Q: What does HISS give for V_Si near the Si2N2O/Si(001) interface (Si side of interface 2, 3.5 Å in, site bound to 4 Si) (remark: one site in one model; one charge is only metastable; includes a wider rearrangement of the stack; its rebonding leaves an atom further out short of a bond; the same calculation in HSE06 missed its lab check)?
A: The +2/+1 CTL with respect to the VBM of Si is -0.21 eV.

Q: What does HSE06 give for an O vacancy near the interface of Hf0.5Zr0.5O2/SiO2 on Si(001) (0.9 Å into the amorphous SiO2 from interface 2, the first interface of SiO2 with Hf0.5Zr0.5O2, at a site bonded to 1 Si + 1 Zr) (remark: one site in one model; one charge is only metastable; includes a wider rearrangement of the stack; this method missed its lab check)?
A: The +2/0 CTL with respect to the VBM of Si is 1.79 eV, the trap level depth Ec − Et for the +2/0 transition, relative to Ec of silicon is -0.67 eV, the thermodynamic transition level ε(+2/0) relative to the valence band maximum of amorphous SiO2 is 5.34 eV, the trap level (+2/0) below EC of a-SiO2 is 2.13 eV, the thermodynamic transition level ε(+2/0) relative to the valence band maximum of amorphous Hf0.5Zr0.5O2 is 4.90 eV and the trap level (+2/0) below EC of a-Hf0.5Zr0.5O2 is 0.41 eV.

Task: estimate the r2SCAN result for interstitial Cl near the interface of HfO2/SiO2 on Si(001) (model 2) (1.7 Å into the amorphous SiO2 from interface 4, the lower (001) face of Si against SiO2, bonded to 1 Si at charge +1, bonded to 1 Hf + 1 Si at charge -1) (remark: one site in one model; its rebonding leaves an atom further out short of a bond; its depth differs with its charge; the same calculation in HSE06 missed its lab check).
Answer: 0/-1 CTL with respect to the VBM of Si 0.43 eV

Q: What does HSE06 give for a Si dangling bond (backed by three O) with added O near the interface of SiO2 on Si(110) (4.3 Å from interface 2 on the amorphous SiO2 side) (remark: one site in one model; a lower structure may be missing; this method missed its lab check)?
A: The 0/-1 CTL with respect to the VBM of Si is 0.01 eV.

Q: What does HSE06 give for V_Si near the Al2O3/Si(001) interface (8.6 Å into the Si from interface 2, the lower (001) face of Si against Al2O3, at a site bonded to 4 Si) (remark: one site in one model; a broken-symmetry spin state; this method missed its lab check)?
A: The +1/0 CTL with respect to the VBM of Si is 0.17 eV, the trap level depth Ec − Et for the +1/0 transition, relative to Ec of silicon is 0.96 eV, the thermodynamic transition level ε(+1/0) relative to the valence band maximum of amorphous Al2O3 is 3.57 eV, the trap level (+1/0) below EC of a-Al2O3 is 1.87 eV, the 0/-1 CTL with respect to the VBM of Si is 0.69 eV and the trap level depth Ec − Et for the 0/-1 transition, relative to Ec of silicon is 0.44 eV.

Q: What does r2SCAN give for interstitial H near the interfaces of the ZrO2/SiO2/Si(001) structure (0.7 Angstrom into the amorphous SiO2 layer from interface 2, the first SiO2–ZrO2 interface, bonded to 1 O at charge +1, to 2 Zr at charge -1) (remark: one site in one model; its depth differs with its charge; the same calculation in HSE06 missed its lab check)?
A: The +1/-1 CTL with respect to the VBM of Si is 0.27 eV.

Q: What does HSE06 give for K interstitial near the Si4O5N2–Si(001) interface (0.3 Å into the Si from interface 2, bonded to 1 H + 2 N + 6 O at charge +1, bonded to 1 H + 2 N + 2 O + 2 Si at charge -1) (remark: one site in one model; a metastable level; includes a wider rearrangement of the stack; this method missed its lab check)?
A: The 0/-1 CTL with respect to the VBM of Si is 1.09 eV, the trap level depth Ec − Et for the 0/-1 transition, relative to Ec of silicon is 0.04 eV, the thermodynamic transition level ε(0/-1) relative to the valence band maximum of amorphous Si4O5N2 is 3.30 eV and the trap level (0/-1) below EC of a-Si4O5N2 is 2.70 eV.

Task: estimate the HISS result for N on Si's site with added H near the interface of HfO2 on Si(001) (1.8 Å into the Si from interface 1, the upper (001) face of Si against HfO2) (remark: one site in one model; one charge is only metastable; includes a wider rearrangement of the stack; its depth differs with its charge; the same calculation in HSE06 missed its lab check).
Answer: 0/-2 CTL with respect to the VBM of Si 1.60 eV